DFT results

[G₀W₀@HSE06] FeVO3 (R-3, rhombohedral), start: HSE06: G0W0 quasiparticle band gap with an HSE06 starting point = 1.64 eV, minimum direct quasiparticle gap within a single spin channel (G_0W_0, HSE06 starting point) = 1.81 eV, CBM spin splitting ΔE_CBM (G₀W₀/HSE06) = 1.92 eV, VBM spin splitting (G0W0, HSE06 starting point) = 2.01 eV
[G₀W₀@HSE06] LiCuO2 (Fd-3m), start: HSE06: G0W0 quasiparticle band gap with an HSE06 starting point = 2.68 eV, minimum direct quasiparticle gap within a single spin channel (G_0W_0, HSE06 starting point) = 3.05 eV, CBM spin splitting ΔE_CBM (G₀W₀/HSE06) = 4.14 eV, VBM spin splitting (G0W0, HSE06 starting point) = 0.05 eV
[G₀W₀@HSE06] La2CuFeO6 (R-3, rhombohedral), start: HSE06: G0W0 quasiparticle band gap with an HSE06 starting point = 1.86 eV, minimum direct quasiparticle gap within a single spin channel (G_0W_0, HSE06 starting point) = 2.27 eV, CBM spin splitting ΔE_CBM (G₀W₀/HSE06) = 1.69 eV, VBM spin splitting (G0W0, HSE06 starting point) = 0.72 eV
[G₀W₀@HSE06] Ni6CrO8 (Fm-3m, cubic), start: HSE06: G0W0 quasiparticle band gap with an HSE06 starting point = 2.53 eV, minimum direct quasiparticle gap within a single spin channel (G_0W_0, HSE06 starting point) = 2.55 eV, CBM spin splitting ΔE_CBM (G₀W₀/HSE06) = 1.23 eV, VBM spin splitting (G0W0, HSE06 starting point) = 0.03 eV
[G₀W₀@HSE06] FeO (Immm, orthorhombic), start: HSE06: G0W0 quasiparticle band gap with an HSE06 starting point = 2.07 eV, minimum direct quasiparticle gap within a single spin channel (G_0W_0, HSE06 starting point) = 2.63 eV, CBM spin splitting ΔE_CBM (G₀W₀/HSE06) = 0.00 eV, VBM spin splitting (G0W0, HSE06 starting point) = 0.00 eV
[G₀W₀@HSE06] Cu3MnInSnO6 (C2, monoclinic), start: HSE06: G0W0 quasiparticle band gap with an HSE06 starting point = 2.43 eV, minimum direct quasiparticle gap within a single spin channel (G_0W_0, HSE06 starting point) = 2.43 eV, CBM spin splitting ΔE_CBM (G₀W₀/HSE06) = 0.00 eV, VBM spin splitting (G0W0, HSE06 starting point) = 0.00 eV
[G₀W₀@HSE06] PbNiO3 (R-3, rhombohedral), start: HSE06: G0W0 quasiparticle band gap with an HSE06 starting point = 1.61 eV, minimum direct quasiparticle gap within a single spin channel (G_0W_0, HSE06 starting point) = 1.61 eV, CBM spin splitting ΔE_CBM (G₀W₀/HSE06) = 0.00 eV, VBM spin splitting (G0W0, HSE06 starting point) = 0.00 eV
[G₀W₀@HSE06] Ag2Co(SO4)F3 (P1, triclinic), start: HSE06: G0W0 quasiparticle band gap with an HSE06 starting point = 3.43 eV, minimum direct quasiparticle gap within a single spin channel (G_0W_0, HSE06 starting point) = 3.46 eV, CBM spin splitting ΔE_CBM (G₀W₀/HSE06) = 0.00 eV, VBM spin splitting (G0W0, HSE06 starting point) = 0.00 eV